Simulation summary

Q: What does HSE06 on r²SCAN geometries give for an O atom (bonded to 1 Ga and 3 Zn; 3.14 Å from the defect) at interstitial H (charge +1; as a hydroxyl; nearest metals Ga at 2.5 Å, Ga at 2.6 Å, In at 2.6 Å, Ga at 2.9 Å and Zn at 3.1 Å) in amorphous form of InGaZnO4 (remark: such values missed their lab check; a learned potential made the glass)?
A: The quadrupole coupling C_Q of ¹⁷O is 3.44 MHz.